Calculated properties

When Ni substituting for W at the Σ9 (114)[1-10] symmetric tilt grain boundary in bcc W (boundary area 0.21 nm² per nickel atom, laterally clamped tension normal to the boundary at 0 K, bicrystal with 34 sites, least width 4.5 Å, boundary spacing 13 Å, clean bicrystal length as gauge length, tension counted positive) is calculated with DFT (PBEsol) (remark: not fully relaxed), the normal stress at 9.75% elongation is 21.2 GPa, the normal stress at 10.5% elongation is 21.9 GPa and the normal stress at 12% elongation is 20.8 GPa.
We ran RPBE on a perfect crystal of bcc Mo (stretched perpendicular to the (114) plane at 0 K, zero lateral and shear strain, smallest unit cell, which cannot slip, positive values tensile) and found that its normal stress at 0% elongation is -0.2 GPa, its normal stress at 3% elongation is 11.2 GPa, its normal stress at 6% elongation is 20.2 GPa, its normal stress at 9% elongation is 27.0 GPa, its normal stress at 12% elongation is 32.0 GPa and its normal stress at 15% elongation is 35.1 GPa.
When the Σ5 (210)[001] symmetric tilt grain boundary in fcc Cu (0 K tensile test normal to the GB at fixed cross section, bicrystal model with 30 sites, 3.6 Å smallest width and 12 Å GB spacing, plane waves up to 450 eV, elongation relative to the clean bicrystal, tension positive) is calculated with DFT (r2SCAN) (remark: not fully relaxed), the normal stress at 18% elongation is 10.7 GPa.